Simulation summary

Task: estimate the B2GP-PLYP-D3(BJ)//ωB97X-D3(BJ) result for the gas-phase dissociative ionization e⁻ + AlMe2(NHMe) → AlMe(NHMe)⁺ + CH3 + 2 e⁻ (remark: not checked against measurements).
Answer: thermochemical onset at 0 K 9.75 eV

Q: What does r²SCAN+rVV10 give for 2V_Se (adjacent, on opposite sides of the layer) in free-standing monolayer 1T-HfSe2 (remark: depends on the cell's size; not checked against measurements)?
A: The neutral defect formation energy relative to bulk Se is 7.30 eV, the defect formation energy in the neutral charge state, Hf-rich limit is 2.90 eV and the defect formation energy in the neutral charge state, Se-rich limit is 7.30 eV.

Q: What does DD-RSH-CAM + a hydrogenic model with r²SCAN's band mass give for an Al_i center in 2H-MoTe2 [P6_3/mmc] (remark: a lower state may be missing; may be too deep; this method missed its lab check)?
A: The (+/0) donor level above the valence band is 1.11 eV and the donor ionization energy (+/0) is 0.03 eV.

Q: What does CCSD(T)//ωB97X-D3(BJ) give for the gas-phase ion-pair formation e⁻ + AlCl(OEt) → AlCl⁻ + OEt⁺ (rearranged) + e⁻ (remark: not checked against measurements)?
A: The thermochemical onset at 0 K is 9.01 eV.

Q: What does r²SCAN on r²SCAN+rVV10 geometries give for a surface Si atom (bonded to 3 Co and 2 Si, and to F of the adsorbate; level with the adsorbate-free surface's top heavy atom; one of 2 alike) beside intact adsorbed TiF4 on adsorbate-free CoSi2(111) cut to expose an intact Si-Co-Si sandwich layer (0.91 nm⁻² coverage)?
A: The Bader effective charge of silicon in the ground state is 1.00 e and the net Bader charge of the core-ionized silicon atom, core-hole charge included is 0.15 e.

Task: estimate the r²SCAN on r²SCAN+rVV10 geometries result for one CO2 molecule in organosilicate glass (SiCOH) with CH3/Si = 1/3 (Si30C10O55H30 model) (lowest-energy site in one cell, centered 3 Å from the nearest atom of the pristine glass, shortest contact O–H 2.72 Å) (remark: not checked against measurements; the glass is a bond-switching model).
Answer: solution energy E_sol (gas-phase reference, negative = bound) -0.17 eV

Task: estimate the ωB97M-V/C-PCM//B3LYP-D4 with no outer waters result for the reaction of [Cu(H2O)6]²⁺ with CH2N5⁻ in water to give [Cu(CH2N5)(H2O)5]⁺ and H2O (ligand, in any protonation state: 5-aminotetrazolate) (remark: the same calculation in ωB97M-V/SMD missed its lab check).
Answer: decadic logarithm of the complexation constant at 25 °C 11.4

Task: estimate the ωB97M-V without VV10//ωB97X-D3(BJ) result for gaseous GaCl2(NEtMe) (name: dichloro(ethylmethylamido)gallium) (remark: not checked against measurements).
Answer: orientationally averaged static electronic polarizability 15.2 Å^3